r2SCAN meta-GGA run on tetragonal LaRu2SiP [#107] finished: ρ = 7.614 g/cc, mean nearest-neighbour distance = 2.526 Å, lattice parameter along the a axis = 4.149 Å, lattice parameter c = 10.14 Å, ⟨d⟩ from the La site to its 22 NNs = 3.462 Å
r2SCAN meta-GGA run on Mg2GeO4 [I-42m] finished: ρ = 3.298 g/cc, mean nearest-neighbour distance = 1.819 Å, lattice parameter along the a axis = 4.855 Å, lattice parameter c = 7.913 Å, ⟨d⟩ from the Mg site to its 4 NNs = 1.983 Å; vs experiment: Mg2GeO4 (olivine, Pnma): density = 4.04 g/cm³
HSE06 hybrid DFT run on tetragonal LaTaO4 (lanthanum orthotantalate) [#141] finished: ρ = 6.431 g/cc, mean nearest-neighbour distance = 1.946 Å, lattice parameter along the a axis = 7.592 Å, lattice parameter c = 6.877 Å, ⟨d⟩ from the Ta site to its 4 NNs = 1.845 Å
r2SCAN meta-GGA run on NiCuAl2 [R3m] finished: ρ = 5.753 g/cc, mean nearest-neighbour distance = 2.488 Å, lattice parameter along the a axis = 2.724 Å, lattice parameter c = 23.75 Å, ⟨d⟩ from the Ni site to its 12 NNs = 2.591 Å